Calculated properties

Q: What does r2SCAN+rVV10 give for the reaction O-H* + Ru(dmpd)2 → O-Ru(dmpd)* + Hdmpd (Ru(dmpd)2 = bis(2,4-dimethylpentadienyl)ruthenium) at a full inhibitor layer of (dimethylamino)trimethylsilane (bound by SiMe3(NMe2) + H* → SiC3H9* + C2H7N; 2.8 per nm²), less one molecule per cell, on amorphous SiO2 with 4.1 OH per nm² (1.45 nm² cell) (remark: one patch of a glass that a learned potential made; the slab has a lower form)?
A: The Bader charge of the reacting O atom at the transition state is -1.55 e, the Bader charge of the reacting H atom at the transition state is 0.13 e, the Bader charge of the reacting Ru atom at the transition state is 0.85 e and the Bader charge of the reacting C atom at the transition state is -0.05 e.